First-principles data

AM05 run on Pt4NiAl2Co3 [Amm2] (remark: doubtful: it includes the strain energy of another functional's geometry) finished: E_f = -0.40 eV atom⁻¹
PET-OMAD-S (machine-learned potential) run on Hg2Zn4SSe5 [#8] finished: E_f = -0.51 eV atom⁻¹
r2SCAN+D3(BJ) run on SnPt2S2Se4 [C2/m], sheet, 1 layer finished: E_f = -0.42 eV atom⁻¹
DFT-PBEsol run on CaMgAu2 [P4/mmm] finished: E_f = -0.67 eV atom⁻¹
r2SCAN+rVV10 run on Ca3Ni4Si4N3 [#139] finished: E_f = -0.96 eV atom⁻¹
r2SCAN+rVV10 run on ZrTiTa2Sn2Te12 [P1] (remark: doubtful: it includes the strain energy of another functional's geometry) finished: E_f = -0.47 eV atom⁻¹
BLYP run on Ti2NbCN2 [I4mm] (remark: doubtful: it includes the strain energy of another functional's geometry) finished: E_f = -1.40 eV atom⁻¹
r2SCAN+rVV10 run on Sn2HfF8 [#12], sheet, 1-layer slab (remark: doubtful: it includes the strain energy of another functional's geometry) finished: E_f = -3.15 eV atom⁻¹
PET-OMat-S (machine-learned potential) run on Pd2CdIn5 [#38] finished: E_f = -0.28 eV atom⁻¹
DFT-r2SCAN run on BaAl2Se2Te2 [#66] finished: E_f = -1.28 eV atom⁻¹
r2SCAN+SOC run on Hf2PdH2 [I4/mmm] (remark: doubtful: it includes the strain energy of another functional's geometry) finished: E_f = -0.56 eV atom⁻¹
DFT (LDA) run on Ru2CuAl3 [#129] (remark: doubtful: it includes the strain energy of another functional's geometry) finished: E_f = -0.55 eV atom⁻¹
DFT (LDA) run on AgNCO [#11] (remark: doubtful: it includes the strain energy of another functional's geometry) finished: E_f = -0.33 eV atom⁻¹ [experiment: formation enthalpy -22.8 kcal/mol (cyanate, 298 K)]
DFT-HSE06 run on TaMoSi2C4 [P3m1] (remark: doubtful: it includes the strain energy of another functional's geometry) finished: E_f = 0.12 eV atom⁻¹
DFT-PBEsol run on Rh3Ga [#221] finished: E_f = -0.26 eV atom⁻¹
DFT-HSE06 run on Ag5SnSe6 [#12] (remark: doubtful: it includes the strain energy of another functional's geometry) finished: E_f = -0.13 eV atom⁻¹
PET-OMAD-S (machine-learned potential) run on ruthenium monosulfide (RuS) [#129], sheet, 1-layer slab (remark: doubtful: it includes the strain energy of another functional's geometry) finished: E_f = -0.37 eV atom⁻¹
optB86b-vdW run on Zr3Hf3Ge2P [#189] (remark: doubtful: it includes the strain energy of another functional's geometry) finished: E_f = -0.89 eV atom⁻¹
DFT-HSE06 run on KTlCl2 [#160] finished: E_f = -1.56 eV atom⁻¹
DFT-HSE06 run on KAgF3 [Pnma] (remark: doubtful: it includes the strain energy of another functional's geometry) finished: E_f = -1.80 eV atom⁻¹
DFT-PBEsol run on Mn2Pt5Zn [#55] finished: E_f = -0.39 eV atom⁻¹
r2SCAN+SOC run on Ti2W2AlC3 [#187] (remark: doubtful: it includes the strain energy of another functional's geometry) finished: E_f = -0.43 eV atom⁻¹
AM05 run on dititanium carbide (Ti2C) [#164] finished: E_f = -0.68 eV atom⁻¹
DFT-PBEsol run on SrPd2In [#166] finished: E_f = -0.62 eV atom⁻¹